Computed values

Task: estimate the hybrid DFT (HSE06) result for gold at an interstitial site (Au_i) in alpha-quartz SiO2 (space group #154) (energetically preferred configuration in each charge state) (remark: a doubtful state; it may have changed its form; not checked against measurements).
Answer: change in defect formation energy at +2% biaxial strain in the (001) plane for charge state -1, with the Fermi level at the VBM -592 meV

Task: estimate the hybrid DFT (HSE06) result for gold on the silicon site (Au_Si) in 4H-SiC (energetically preferred configuration in each charge state) (remark: it may have changed its form; not checked against measurements).
Answer: change in defect formation energy at +2% biaxial strain in the (001) plane for charge state +1, with the Fermi level at the VBM -338 meV

Task: estimate the hybrid DFT (HSE06) result for tungsten on the hafnium site (W_Hf) in HfO2 (space group #29) (energetically preferred configuration in each charge state) (remark: it may have changed its form; not checked against measurements).
Answer: change in defect formation energy at +2% biaxial strain in the (001) plane for charge state +2, with the Fermi level at the VBM -75 meV

Q: What does hybrid DFT (HSE06) give for hydrogen at an interstitial site next to the oxygen self-interstitial (H_i–O_i) in InGaZnO4 (space group #10) (cations ordered, energetically most favourable configuration at each charge) (remark: the pair may not be bound; the supercell may bias an open shell's anisotropy; it may have changed its form; not checked against measurements)?
A: The change in defect formation energy at +2% biaxial strain in the (001) plane for charge state +2, with the Fermi level at the VBM is 309 meV.